{"compound": "GaCuPt4 (100)", "space_group": "C2/m", "system": "film thickness 5.5 Å", "method": "r2SCAN+SOC", "electronic density of states near the Fermi level (within about 0.2 eV) [states/eV per atom]": 0.880}
{"compound": "NbCaB4 (11-20)", "space_group": "P6/mmm", "system": "film thickness 7.7 Å", "method": "HSE", "calculated Eg [eV]": 0.00}
{"compound": "BiScSe3", "space_group": "P21/m", "method": "r²SCAN", "hole effective mass (harmonic mean over directions) [mₑ]": 0.508}
{"compound": "Tl3OAt", "space_group": "P63/mmc", "system": "neutral H interstitial, 30-atom cell, from the pure elements", "method": "SOGGA11", "remark": "doubtful: it includes the strain energy of another functional's geometry", "defect formation energy [eV]": 2.19}
{"compound": "InGaNAs", "space_group": "Pmm2", "method": "LDA", "electronic density of states near the Fermi level (within about 0.4 eV) [states/eV per atom]": 0.189}
{"compound": "VTi2WO8", "space_group": "Cmmm", "system": "oxygen-site phosphorus (next to 2 Ti and 1 V), sublattice concentration 1/16", "method": "r2SCAN+D3(BJ)", "remark": "not the ground state", "substitutional energy [eV]": 6.76}
{"compound": "In4CuNi", "system": "(101)-oriented film, parent-cubic {111} orientation, thickness of about 7 Å, with replacement of the outermost indium by aluminum", "method": "HSE", "electronic density of states near the Fermi level (within about 0.2 eV) [states/eV per atom]": 0.237}
{"compound": "AgIr3La2Sb4", "space_group": "C222", "system": "antimony-site arsenic (site 3 of 3), sublattice concentration 1/12", "method": "HISS", "electronic density of states near the Fermi level (within about 0.4 eV) [states/eV per atom]": 0.327}
{"compound": "Al4Pt2RhRu", "space_group": "P4mm", "system": "neutral aluminum vacancy (next to 6 Al, 4 Pt and 4 Ru), supercell size: 32 atoms", "method": "LDA", "electronic density of states near the Fermi level (within about 0.4 eV) [states/eV per atom]": 0.362}
{"compound": "LaBaTe2", "space_group": "P63/mmc", "system": "neutral lanthanum self-interstitial, 32 atoms per supercell, pure elements as reference", "method": "r²SCAN", "defect formation energy [eV]": 3.14}
{"compound": "NbTaTi2C4", "space_group": "P4mm", "method": "GGA-PBEsol", "electronic density of states near the Fermi level (within about 0.2 eV) [states/eV per atom]": 0.265, "shear modulus (VRH average) [GPa]": 216.5, "modulus of elasticity (Hill average) [GPa]": 523.1, "elastic tensor component C11 [GPa]": 585.6, "elastic tensor component C12 [GPa]": 205.2, "elastic tensor component C13 [GPa]": 114.5}
{"compound": "HgFr2F2Cl2 (100)", "space_group": "I4/mmm", "system": "film thickness 5.0 Å", "method": "GGA-PBEsol", "γ_surf [J m-2]": 0.16}
{"compound": "PtCdGe", "space_group": "Pnma", "method": "r²SCAN", "formation energy from the elements [eV/atom]": -0.33}
{"compound": "Cu3PtLa4", "space_group": "Pmm2", "method": "r2SCAN+rVV10", "volume per atom [Å3/atom]": 24.8}
{"compound": "Al3TiZr4", "space_group": "Fmmm", "method": "MACE-MPA-0 (machine-learned potential)", "formation energy from the elements [eV/atom]": -0.34}
{"compound": "La2PTe (11-20)", "space_group": "R3m", "system": "film thickness 12.7 Å", "method": "GGA-PBEsol", "γ_surf [J m-2]": 1.01}